r2SCAN predicts that a gallium dangling bond bonded to three N with Zn substituted for the gallium atom, near the interface of Si<sub>3</sub>N<sub>4</sub> on the polar faces of GaN (distance from interface 1 0.6 Å, within GaN, (0001) Ga-face in contact with Si<sub>3</sub>N<sub>4</sub>) (remark: one site in one model; shallow levels aren't counted) has a sole stable charge state within the GaN band gap of 0.00 e.